When WO2 [R3m] is calculated with LDA (remark: doubtful: it includes the strain energy of another functional's geometry), the enthalpy of formation is -2.3 eV atom⁻¹. In the lab, WO2 (P21/c) shows a formation enthalpy of -589.5 kJ/mol (298.15 K).
We ran LDA on orthorhombic MgGe3O4 [Amm2] and found that its enthalpy of formation is -1.7 eV atom⁻¹.